With AM05, we obtain for FrKScAgCl6 (F-43m) (remark: doubtful: it includes the strain energy of another functional's geometry) an energy relative to the composition-weighted average of Fr2ScAgCl6 and K2ScAgCl6 in their Fm-3m forms of 2.096 meV atom⁻¹.